DFT results

r²SCAN+rVV10 gives GeH4 adsorbed on hydroxylated bixbyite Y2O3(111) with 3.1 × 10¹⁴ bridging OH per cm² (associative (non-dissociative) adsorption at 0.52 nm⁻²) (remark: not checked against measurements) an adsorption energy (negative if bound) of -0.41 eV.
HSE06-D3//r²SCAN+rVV10 gives 2,2,6,6-tetramethyl-3,5-heptanedione (enol) adsorbed on hydroxylated monoclinic HfO2(-111), with 2.3 terminal OH and 2.3 bridging OH per nm² (coverage 0.57 per nm², intact) (remark: not checked against measurements; at best metastable, as a reacted form is lower in r2SCAN+rVV10) an adsorption energy (negative if bound) of -1.78 eV.